Simulation summary

## Mo(110)-(2×1)-O (θ = 1/2, 3-fold hollow sites), C atom (bonded to 3 H and C; 3.8 Å above the adsorbate-free surface's top heavy atom) of intact adsorbed acetylacetone (enol), coverage = 0.89/nm2
PBEsol ΔSCF on r2SCAN+rVV10 geometries results
remark: its lab check passed, but had no case like this; at best metastable, as a reacted form is lower; the hole is probably overscreened in this small cell
core-level C 1s binding energy (from the Fermi level, calibrated to one measured line): 285.57 eV

## indium gallium zinc oxide (InGaZnO₄) (space group P2/m, No. 10), Hf–vacancy complex (HfIn–VIn), Ga and Zn ordered in rows, charge -2, on the In site with 6 O at 2.15 to 2.21 Å and the In site with 6 O at 2.17 to 2.23 Å, atom: O with 1 Zn at 1.88 Å and 2 In at 2.06 Å, 2.4 Å from the defect
r2SCAN ΔSCF results
remark: such values missed their lab check
core-level O 1s binding-energy shift (relative to the same site in the perfect crystal): -1.56 eV
core-level O 1s binding-energy shift (relative to the mean over O's sites in the perfect crystal): -1.80 eV
initial-state part of the O 1s shift (relative to the same site in the perfect crystal): -1.69 eV
final-state (screening) part of the O 1s shift (relative to the same site in the perfect crystal): 0.13 eV

## monoclinic hafnium(IV) oxide, Ar in an interstitial position (Arᵢ), at the global minimum of its migration energy profile
r2SCAN results
remark: not checked against measurements
relaxation volume (charge 0): 13.1 Å³

## the reaction Ru(dmbd)(CO)3(g) + 15 H2O(g) → Ru(s) + 9 CO2(g) + 20 H2(g), dmbd: 2,3-dimethylbutadiene
optB88-vdW//rev-vdW-DF2 results
remark: this method missed its lab check, putting depositions too far uphill
electronic reaction energy: 5.98 eV
reaction free energy with each gas at 1 bar (200 °C): -4.04 eV
reaction free energy with each gas at 1 bar (300 °C): -5.39 eV
reaction free energy with each gas at 1 bar (400 °C): -6.80 eV

## SiI₃* → SiI₂* + I* on C49 TiSi₂(021) (Si-terminated, a < c < b setting)
r2SCAN+rVV10//rev-vdW-DF2 results
remark: the same calculation in rev-vdW-DF2 missed its lab check; the surface itself rearranges; an adsorbate has partly split; DFT didn't follow the whole path; the saddle is mainly another motion than the bond's breaking
activation barrier from the adsorbed reactant: 0.04 eV

## dissociative electron ionisation of an isolated WO₂Cl molecule into WO₂⁺, atomic chlorine and 2 outgoing electrons
r2SCAN-D4//ωB97X-D3(BJ) results
remark: not checked against measurements
thermochemical threshold energy at 0 K: 13.67 eV

## bare Cu(111), ordered monolayer of the thiol C12H10S (R-SH → RS* + ½ H2, R = biphenyl-4-yl), 5.21 molecules per nm², 2 per cell
BEEF-vdW on rev-vdW-DF2 geometries results
remark: this kind of calculation missed its lab check; without the metal adatoms that real thiolates bind; such changes were mostly too negative
change in work function on coating: -1.43 eV

## gas-phase electron-impact dissociative ionization WCl₂Br₃ + e⁻ → Br⁺ + WCl₂Br₂ + 2e⁻
PBE0-D3(BJ)//ωB97X-D3(BJ) results
remark: not checked against measurements
thermochemical threshold energy at 0 K: 13.88 eV

## 4H-carborundum (space group P6₃mc, No. 186), As–C complex (As(Si)–Cᵢ), 4H polytype, charge 0, spin 1/2, on the hexagonal site of Si, about Cs symmetry, nucleus: C with 4 Si at 1.85 to 1.91 Å, 2.64 Å from the atom with the most spin, mean of 2 alike
HSE06 results
isotropic ¹³C hyperfine coupling a: 24.8 MHz
axial ¹³C hyperfine coupling b (A∥ = a + 2b): 2.72 MHz
net spin on the atom (in its Voronoi cell): 0.025 electrons
net s spin on the atom (in its PAW sphere): 0.004 electrons
net p spin on the atom (in its PAW sphere): 0.013 electrons

## aqueous SiH₂(NH₂)-NHSiH₃ + H₃O⁺ reaction (acid hydrolysis of the Si–N bond, cluster model of hydrogen-rich nitride or polysilazane), 3 extra explicit H2O, [etchant] = 1 M, associative pathway
ωB97M-V/SMD//B3LYP-D4 results
remark: this method missed its lab check; the change with temperature is unreliable; probably overstates the barrier, as another protonated group would leave first; rough, as its top isn't a saddle; ωB97M-V's Si-N barriers are far below those from measured etch rates
Gibbs energy barrier at 80 °C (largest rise from the reactants or any minimum reached first): 22.6 kJ/mol
log10 of the Eyring rate per bond in s⁻¹ (80 °C, 1 mol/L of etchant): 9.5
Gibbs energy barrier at 160 °C (largest rise from the reactants or any minimum reached first): 29.2 kJ/mol
log10 of the Eyring rate per bond in s⁻¹ (160 °C, 1 mol/L of etchant): 9.4

## gas-phase dissociative ionization e⁻ + Ta(NEt)H3 → TaH3 + NEt⁺ (rearranged) + 2 e⁻
PBE0-D3(BJ)//ωB97X-D3(BJ) results
remark: not checked against measurements
thermochemical threshold energy at 0 K: 13.29 eV

## isolated neutral Fe–In diatomic system, lowest state found, positive when the dipole vector (− to +) points toward In
scalar-relativistic r2SCAN results
dipole moment (0.3 Å apart): 1.76 D
dipole moment (0.35 Å apart): 2.15 D
dipole moment (0.4 Å apart): 1.82 D
dipole moment (0.45 Å apart): 0.97 D
dipole moment (0.5 Å apart): 0.09 D
dipole moment (0.6 Å apart): 1.16 D